{"formula": "monoclinic Ag3CuIn2", "sg": "Pm, monoclinic", "case": "+0.75% shear strain between [001] and [010]", "xc": "HSE06", "calculated band gap [eV]": 0.00}